{"formula": "CdI2-type iron(II) iodide", "case": "2D form, N = 4 layers", "xc": "r2SCAN+rVV10", "DOS within ~0.2 eV of EF [states/eV per atom]": 0.886, "spin polarization around the Fermi energy [%]": -100, "largest atomic spin magnetic moment [μ_B]": 3.506}
{"formula": "tetragonal Ba122(101) surface", "sg": "I4/mmm", "case": "7.6 Å thick layer", "xc": "PW91", "remark": "doubtful: it includes the strain energy of another functional's geometry", "surface energy [J m-2]": 1.08}
{"formula": "C15 HfZn₂", "sg": "Fd-3m", "case": "point defect Sc_Hf, substitution level 1/8", "xc": "DFT (PBEsol)", "remark": "doubtful", "DOS within ~0.4 eV of EF [states/eV per atom]": 0.906}
{"formula": "nickel monoaluminide", "case": "(110) surface slab, approx. thickness 8 Å, Mn instead of the outermost Al", "xc": "DFT-LDA", "total magnetic moment per atom [μB/atom]": 1.01}
{"formula": "tetragonal sodium borohydride(001) surface", "sg": "P4₂/nmc", "case": "14.5 Å thick layer", "xc": "DFT (PBEsol)", "ionization potential [eV]": 6.76}
{"formula": "HfSSe", "sg": "C2/m", "case": "2D form, 1-layer", "xc": "PBE+D3(BJ)", "ΔHf [eV/atom]": -1.42}
{"formula": "β-Si3N4", "sg": "P63/m", "case": "Ge substituting for N (site 1 of 2), 1 in 16", "xc": "AM05", "remark": "doubtful", "total spin magnetic moment of the cell [μ_B]": 0.500, "largest atomic spin magnetic moment [μ_B]": 0.081}
{"formula": "Si₅C₃Ge₂(100) surface", "sg": "C2", "case": "11.4 Å thick layer", "xc": "RPBE", "ionization potential [eV]": 4.35}
{"formula": "HfTaSe₄", "case": "point defect Bi_Se (next to 2 Hf and 1 Ta) in a sheet, 6.25% Bi substitution", "xc": "DFT-LDA", "DOS within ~0.4 eV of EF [states/eV per atom]": 0.398}
{"formula": "AuCuFe₂Bi₂", "sg": "P-4m2", "xc": "DFT (PBE)", "total magnetic moment per atom [μB/atom]": 0.83}
{"formula": "KNaTe(001) surface", "sg": "Pnma", "case": "9.4 Å thick layer", "xc": "BLYP", "ionization potential [eV]": 2.88}
{"formula": "Zr₂TiSnN₄Cl₄", "sg": "Fmm2", "xc": "r2SCAN+D3(BJ)", "average volume per atom [Å³/atom]": 18.9}
{"formula": "Ga₂AlNP₂", "sg": "Imm2", "xc": "DFT (PBE)", "average volume per atom [Å³/atom]": 17.1}
{"formula": "TiMoS₃Te", "sg": "P3m1", "case": "point defect Sb_Ti, substitution level 1/4", "xc": "rev-vdW-DF2", "cell length a [angstrom]": 3.299, "lattice parameter c [angstrom]": 13.04, "⟨d⟩ from the doped site to its 3 NNs [angstrom]": 2.496, "ΔV/V (per-atom volumes) [%]": 2.004}
{"formula": "ordered Ba₀.₅Sr₀.₅Hf₀.₅Ti₀.₅O₃", "sg": "F-43m", "xc": "HSE06 hybrid DFT", "remark": "doubtful: it includes the strain energy of another functional's geometry", "mixing enthalpy with respect to R3m BaSrTi₂O₆ and R3m BaSrHf₂O₆ [meV per atom]": 3.573}
{"formula": "IrCu4Al5", "sg": "P4/m", "case": "neutral Al vacancy (8-fold site), 30-atom cell, from the pure elements", "xc": "DFT (PBEsol)", "ΔEf [eV]": 0.82}
{"formula": "Mg₂ZnCl₆", "case": "point defect S_Cl (next to 1 Mg and 2 Zn) in a sheet, substitution level 1/18", "xc": "DFT-LDA", "computed widest gap in the density of states around EF [eV]": 3.830, "computed energy gap between occupied and unoccupied states [eV]": 0.440}
{"formula": "Heusler TiNi₂Al", "xc": "r2SCAN meta-GGA", "DOS within ~0.4 eV of EF [states/eV per atom]": 0.736}
{"formula": "tetragonal spinel lithium zinc niobate", "case": "point defect Li_Nb⁰, 28-atom supercell, elemental reference states", "xc": "DFT (PBE)", "remark": "doubtful: it includes the strain energy of another functional's geometry", "ΔEf [eV]": 11.03}
{"formula": "ZrNb₂(010) surface", "sg": "Fmmm", "case": "14.8 Å thick layer", "xc": "DFT (PBE)", "electronic DOS g(EF) [states/eV per atom]": 1.599}
{"formula": "BiSbSe₃(100) surface", "sg": "Pnma", "case": "5.8 Å thick layer", "xc": "PW91", "electron affinity (EA) [eV]": 4.53}
{"formula": "4H-germanium(0001) surface", "case": "H-passivated thin film, t = 6.6 Å", "xc": "vdW-DF-C09", "electron affinity (EA) [eV]": 3.81}
{"formula": "rubidium chloride(110) surface", "sg": "Pm-3m", "case": "11.0 Å thick layer", "xc": "PET-OMat-S+D3(BJ) (machine-learned potential)", "surface energy [J m-2]": 0.29}
{"formula": "CdHgAsI(11-20) surface", "sg": "R3m", "case": "4.4 Å thick layer", "xc": "vdW-DF-cx", "ionization potential [eV]": 5.46}
{"formula": "NiCuAl₂(010) surface", "sg": "Cm", "case": "7.3 Å thick layer", "xc": "r2SCAN meta-GGA", "remark": "doubtful: it includes the strain energy of another functional's geometry", "surface energy [J m-2]": 1.89}
{"formula": "aluminum antimonide", "case": "point defect Al_Sb⁰, 32-atom simulation cell", "xc": "PBE+D4", "remark": "doubtful", "total spin magnetic moment of the cell [μ_B]": 0.000}
{"formula": "alpha-cristobalite germanium dioxide(001) surface", "case": "9.0 Å thick layer", "xc": "DFT (PBEsol)", "ionization potential [eV]": 8.04}
{"formula": "ordered In₀.₅Ga₀.₅Bi(11-20) surface", "sg": "R-3m", "case": "6.4 Å thick layer", "xc": "WC", "work function Φ [eV]": 3.95}
{"formula": "rock-salt VC", "sg": "Fm-3m", "case": "(001) surface, 12.3 Å film", "xc": "DFT (PBEsol)", "DOS within ~0.2 eV of EF [states/eV per atom]": 0.541}
{"formula": "vacancy-ordered double perovskite rubidium hexachlorotellurate", "sg": "Fm-3m", "case": "point defect V_Te⁰, 36-atom simulation cell", "xc": "DFT (PBE)", "mean outward relaxation of the nearest neighbours around the defect [angstrom]": 0.411, "maximum displacement of a host atom from its unrelaxed position [angstrom]": 1.134}
{"formula": "InGa3As4", "sg": "Cm", "case": "(010) surface, 10.4 Å film", "xc": "DFT (PBE)", "surface energy [J m-2]": 0.42}
{"formula": "alpha-Al2O3", "sg": "R-3c", "xc": "PBEsol+D3(BJ)", "compression modulus [GPa]": 243, "measured": "bulk modulus 253 GPa (trigonal)"}